DFT results

r2SCAN run on Ca5Al2 [R-3m] finished: plasmonic quality −ε1/ε2 at 633 nm = 0.37, sunlight absorbed by an opaque piece = 46 %, daylight through a 10 nm film = 36 %, width of hyperbolic range = 0.00 eV, mean interband ε2 from 800 to 2500 nm = 29
r2SCAN+rVV10 run on Sn2Sb2Te5 [P-3m1, trigonal] finished: plasmonic quality −ε1/ε2 at 633 nm = 0.20, sunlight absorbed by an opaque piece = 34 %, daylight through a 10 nm film = 12 %, width of hyperbolic range = 0.00 eV, mean interband ε2 from 800 to 2500 nm = 44
r2SCAN run on CaScIn [Pnma, orthorhombic] finished: plasmonic quality −ε1/ε2 at 633 nm = 0.17, sunlight absorbed by an opaque piece = 43 %, daylight through a 10 nm film = 29 %, width of hyperbolic range = 0.00 eV, mean interband ε2 from 800 to 2500 nm = 33
r2SCAN run on Y4InSnN [Cmcm, orthorhombic] finished: plasmonic quality −ε1/ε2 at 633 nm = 0.07, sunlight absorbed by an opaque piece = 52 %, daylight through a 10 nm film = 38 %, width of hyperbolic range = 0.00 eV, mean interband ε2 from 800 to 2500 nm = 24
r2SCAN run on Ca5Al5Bi [P-6m2, hexagonal] finished: plasmonic quality −ε1/ε2 at 633 nm = 0.09, sunlight absorbed by an opaque piece = 44 %, daylight through a 10 nm film = 23 %, width of hyperbolic range = 0.00 eV, mean interband ε2 from 800 to 2500 nm = 33